## PtGeTe in #29, (100) surface plane, d$_{slab}$ = 12.5 Å
r2SCAN meta-GGA results
avg. NN distance r$_{NN}$: 2.513 Å
separation of the film's two opposite outermost atomic planes: 11.19 Å
shortest interatomic distance: 2.346 Å

## Zn3Se2Te in I-4m2
r2SCAN+SOC results
m$_e$*: 0.11 m0

## YNpSb2 in P4/mmm, La substituting for Np, 1 in 8
rVV10 results
DOS within ~0.4 eV of E$_F$: 1.046 states/eV per atom
electron spin polarization in an energy window around E$_F$: 82.52 %
total spin moment per cell: 26.99 Bohr magnetons
largest local magnetic moment (spin contribution): 3.587 Bohr magnetons

## LaIrGe in #194, (11$\bar{2}$0) surface plane, d$_{slab}$ = 6.4 Å
r2SCAN+SOC results
computed VBM–CBM gap: 0.0 eV
expt.: bulk LaIrGe (tI12 (LaPtSi), I41md): band gap 0 eV (a metal, no gap)